Computed values

Crystal	System	Functional	Remark	Result
the aqueous cleavage of the Si-Ge bond of Si(GeH3)3-GeH3 (a cluster model of SiGe) by NH2O⁻	3 further explicit waters, etchant at 1 mol/L, associative path	PBE0-D3(BJ)/SMD//B3LYP-D4	this method missed its lab check; ωB97M-V's barriers for Ge and SiGe are far above those from measured etch rates	free energy of activation ΔG_act (25 °C, max. rise from reactants or any prior minimum) 82.6 kJ mol⁻¹; decadic logarithm of the Eyring–Polanyi rate per bond in s⁻¹ at 25 °C with etchant at 1 mol dm⁻³ -1.7
aqueous cleavage of the Si-N bond of Si(SiH3)(NH2)2-NHSiH3 (a cluster model of silicon-rich nitride) by HF with H3O⁺	3 extra explicit H2O, [preassociated etchant] = 1 M, associative mechanism	r²SCAN-D4/SMD//B3LYP-D4	this method missed its lab check; probably overstates the barrier, as another protonated group would leave first; ωB97M-V's Si-N barriers are far below those from measured etch rates	Δ‡G at 25 °C (greatest increase from the reactants or any preceding local minimum, counting those off the path) 36.4 kJ mol⁻¹; log10 of the Eyring rate constant per bond (s⁻¹) at 25 °C and 1 M preassociated etchant 6.4